compound	system	method	remark	eQV_zz/h of the ⁹³Nb nucleus [MHz]
monoclinic hafnium oxide	F interstitial adjacent to Nb replacing Hf, charge +1, spin 1/2, about C1 symmetry, nucleus: Nb with 7 O at 1.90 to 2.28 Å, part of the defect, 3.88 Å from the atom with the most spin	PBEsol on HSE06 geometries	not checked against measurements	-72.0